Simulation summary

[r2SCAN+U+rVV10] MgNiF6 in R-3m: mean Bader basin volume (Mg) = 5.1 Å³, mean Bader basin volume (Ni) = 6.2 Å³, mean Bader basin volume (F) = 16.0 Å³
[r2SCAN] La5Ru3Zn2 in I213: mean Bader basin volume (La) = 24.1 Å³, mean Bader basin volume (Ru) = 26.7 Å³, mean Bader basin volume (Zn) = 19.5 Å³
[r2SCAN] Cs2AmO4 in I4/mmm: mean Bader basin volume (Cs) = 34.5 Å³, mean Bader basin volume (Am) = 13.7 Å³, mean Bader basin volume (O) = 15.1 Å³
[r2SCAN] LaPt4Cu in P-6m2: mean Bader basin volume (La) = 20.3 Å³, mean Bader basin volume (Pt) = 19.1 Å³, mean Bader basin volume (Cu) = 12.0 Å³
[r2SCAN+rVV10] TlLa2AgS4 in Cmcm: mean Bader basin volume (Tl) = 30.8 Å³, mean Bader basin volume (Ag) = 19.9 Å³, mean Bader basin volume (La) = 21.1 Å³, mean Bader basin volume (S) = 30.0 Å³
[r2SCAN] Hf3Mo2Ag in P4/mmm: mean Bader basin volume (Hf) = 15.4 Å³, mean Bader basin volume (Mo) = 21.7 Å³, mean Bader basin volume (Ag) = 22.9 Å³
[r2SCAN] Pd8Zn2S in Immm: mean Bader basin volume (Pd) = 15.9 Å³, mean Bader basin volume (Zn) = 11.3 Å³, mean Bader basin volume (S) = 13.2 Å³
[r2SCAN] γ-BaAlF5: mean Bader basin volume (Ba) = 23.7 Å³, mean Bader basin volume (Al) = 3.0 Å³, mean Bader basin volume (F) = 13.4 Å³
[r2SCAN] LiMgSbO4 in Imma: mean Bader basin volume (Li) = 3.4 Å³, mean Bader basin volume (Mg) = 4.6 Å³, mean Bader basin volume (Sb) = 9.2 Å³, mean Bader basin volume (O) = 15.5 Å³
[r2SCAN+rVV10] Tl2UPu2S6 in C2/m: mean Bader basin volume (Tl) = 32.1 Å³, mean Bader basin volume (U) = 19.7 Å³, mean Bader basin volume (Pu) = 20.6 Å³, mean Bader basin volume (S) = 30.6 Å³
[r2SCAN] Rb2Al2As2O7 in P-3m1: mean Bader basin volume (Rb) = 24.4 Å³, mean Bader basin volume (Al) = 3.6 Å³, mean Bader basin volume (As) = 21.2 Å³, mean Bader basin volume (O) = 17.7 Å³
[r2SCAN+rVV10] In2SiF6 in Fmmm: mean Bader basin volume (In) = 29.9 Å³, mean Bader basin volume (Si) = 2.3 Å³, mean Bader basin volume (F) = 13.3 Å³